Computed values

crystal	system	theory	remark	result
amorphous InGaZnO4 (cooled at 270 K/ps)	O atom (neighbours Zn at 1.88 Å (which has 4 O), Zn at 1.96 Å (4 O), Zn at 2.00 Å (3 O), Zn at 2.02 Å (4 O); 3.57 Å from the defect) at an O vacancy holding one H (charge -1; as H on metal; the missing O was bonded to 1 In, 1 Ga and 2 Zn; nearest metals Zn at 1.7 Å, Zn at 1.8 Å, Ga at 1.8 Å, In at 2.6 Å and Zn at 3.3 Å)	DFT (r2SCAN)	such values missed their lab check; a learned potential made the glass; it may ionize in a larger cell; metals trap two of the electrons, and in HSE06 such forms are almost never as stable as charge +1	¹⁷O QCC (C_Q) 3.58 MHz; EFG asymmetry parameter η 0.50
In-Ga-Zn oxide (amorphous, 2:1:1 metal atomic ratio)	O atom (bonded to 4 In; 3.47 Å from the defect) at an O vacancy holding one H (charge +1; as H on metal; the missing O was bonded to 3 In and 1 Zn; nearest metals Zn at 1.9 Å, In at 2.2 Å, In at 2.4 Å, In at 2.6 Å and In at 3.5 Å)	LAK on r2SCAN geometries	such values missed their lab check; a learned potential made the glass; the sign means little, as η is near 1	¹⁷O QCC (C_Q) 1.75 MHz
In-Ga-Zn oxide (amorphous, 5:1:3 metal atomic ratio)	O atom (bonded to 3 In and 1 Ga; to 2 In and 1 Ga without the defect; 2.70 Å from the defect) at an O vacancy (charge +2; the missing O was bonded to 3 In and 1 Ga; nearest metals In at 2.3 Å, In at 2.3 Å, Ga at 2.5 Å, In at 2.6 Å and In at 3.4 Å)	DFT (r2SCAN)	such values missed their lab check; a learned potential made the glass	¹⁷O QCC (C_Q) 3.22 MHz; EFG asymmetry parameter η 0.73
amorphous Ga-Zn oxide (Ga:Zn = 2:1)	O atom (bonded to 2 Ga and 1 Zn; 3.90 Å from the defect) at an O vacancy holding one H (charge +1; as H on metal; the missing O was bonded to 3 Ga; nearest metals Ga at 1.8 Å, Ga at 2.0 Å, Ga at 2.3 Å, Ga at 3.3 Å and Zn at 3.4 Å)	HSE06 on r2SCAN geometries	such values missed their lab check; a learned potential made the glass	¹⁷O QCC (C_Q) 6.25 MHz
In-Ga-Zn oxide (amorphous, 4:2:3 metal atomic ratio)	O atom (bonded to 1 In, 2 Ga and 1 Zn at 1.96 to 2.40 Å), pristine, quenched model 5	r2SCAN with semicore states	such values missed their lab check; a learned potential made the glass	¹⁷O QCC (C_Q) -2.17 MHz
Ga$_2$O$_3$ (amorphous)	O atom (bonded to 4 Ga; 3.19 Å from the defect) at interstitial H (charge +1; as a hydroxyl; nearest metals Ga at 2.2 Å, Ga at 2.3 Å, Ga at 2.6 Å, Ga at 2.9 Å and Ga at 2.9 Å)	LAK on r2SCAN geometries	such values missed their lab check; a learned potential made the glass; includes a lasting rearrangement of the glass	¹⁷O QCC (C_Q) 2.65 MHz
In-Ga-Zn oxide (amorphous, 2:1:2 metal atomic ratio)	O atom (bonded to 3 In; to 4 In without the defect; 2.85 Å from the defect) at an O vacancy (charge +2; the missing O was bonded to 2 In and 2 Zn; nearest metals Zn at 1.8 Å, In at 2.3 Å, Zn at 2.9 Å, In at 2.9 Å and Zn at 3.2 Å)	HSE06 on r2SCAN geometries	such values missed their lab check; a learned potential made the glass; the sign means little, as η is near 1	¹⁷O QCC (C_Q) -4.91 MHz
amorphous indium gallium oxide with an atomic In:Ga ratio of 2:1	O atom (bonded to 3 In and 1 Ga; to 2 In and 1 Ga without the defect; 2.81 Å from the defect) at an O vacancy holding two H (charge +2; as one H on metal and a hydroxyl; the missing O was bonded to 3 In and 1 Ga; nearest metals In at 2.1 Å, Ga at 2.1 Å, In at 2.4 Å, In at 2.6 Å and In at 3.3 Å)	LAK on r2SCAN geometries	such values missed their lab check; a learned potential made the glass	¹⁷O QCC (C_Q) 4.07 MHz